Calculated properties

formula & symmetry & system & functional & remark & ideal strength in uniaxial strain (first peak of the true stress) [GPa] & engineering tensile strain at the peak stress [%] \\
\hline
NbAl3 & I4/mmm & D022 structure, in uniaxial strain normal to (001), lateral lattice held & DFT-PBEsol & not checked against measurements; in r2SCAN an instability sets in before the peak & 31.0 & 24 \\
Ga$_2$O$_3$ & C2/m & monoclinic β-Ga₂O₃ type, a > c > b, β = 104°, strained along the (010) normal with no transverse strain & RPBE & not checked against measurements; in r2SCAN an instability sets in before the peak & 26.6 & 19.6 \\
ZnO & P63mc & wurtzite structure, in uniaxial strain normal to (0001), lateral lattice held & RPBE & not checked against measurements & 15.7 & 11.1 \\
Al$_2$Pt & Fm$\bar{3}$m & fluorite structure, strained along the (111) plane normal with transverse dimensions clamped & RPBE & not checked against measurements & 19.1 & 19.8 \\